ScNbSi2 [Pmn2_1, #31] by DFT-PBEsol → lowest zone-center optical phonon frequency (negative if imaginary) 154.7 cm⁻¹
ordered CaTe0.75Se0.25 [Pm-3m, #221] by PBEsol+D3(BJ) → electron effective mass m* 0.30 mₑ